Calculated properties

Calculations on a C atom (in C6H18N3Ta; bonded to 3 H and N; one of 6 alike) of the adsorbed product of the step O-H* + O-Ta(NMe2)4* → (O)2Ta(NMe2)3* + HNMe2 (earlier: Ta(NMe2)5 binds at O-H and loses NMe2 as HNMe2) on hydroxylated hexagonal La2O3(0001), with 10.0 OH per nm² (coverage 0.83 per nm²) with PBEsol ΔSCF on r²SCAN+rVV10 geometries (remark: not checked against measurements; one of several forms of this termination; the surface is metastable, as it has a lower form; the product may have lower forms; a little less sure, as it converged slowly) yield a C 1s binding energy shift with respect to C bonded to 3 H and N in gaseous pentakis(dimethylamido)tantalum of -1.61 eV.

With rev-vdW-DF2//r²SCAN+rVV10, we obtain for the etch step (*Si)SiCl3 + Br(g) → *Si• + SiBrCl3(g) (Br• breaking the last Si-Si back bond; once the site has reacted with 2 Cl2) on Si(100)-(2×1), with one Cl on each dimer atom (1.18 nm² cell) (remark: r2SCAN+rVV10 missed its lab check on barriers; a lower path may exist; includes the strain of a crowded layer; semilocal DFT tends to lower or remove radicals' barriers) a barrier height measured from the adsorbed state of 0.46 eV.

With rev-vdW-DF2, we obtain for an ordered monolayer of the carboxylic acid C12H22O2 (R-COOH → RCOO* + H*, R = undec-10-enyl, H* on a surface anion) on clean wurtzite ZnO(10-10) slab (surface density 2.98 molecules per nm², 1 in each cell) (remark: this kind of calculation missed its lab check; such tilts were far too large) a tail-group tilt (from surface normal) of 57 degrees.

Calculations on the aqueous cleavage of the Si-Si bond of Si(SiH3)2F-SiH3 (a cluster model of silicon) by acid hydrolysis with H3O⁺ (3 further explicit waters, etchant at 1 mol/L, an alternative to the lowest path found, direct path with no adduct) with PBE0-D3(BJ)/SMD//B3LYP-D4 (remark: this method missed its lab check; probably too high, as the hydronium must stay beside the bond) yield a Gibbs free energy of activation ΔG‡ at 25 °C for the greatest climb from the reactants or any previously reached minimum of 164.5 kJ mol⁻¹.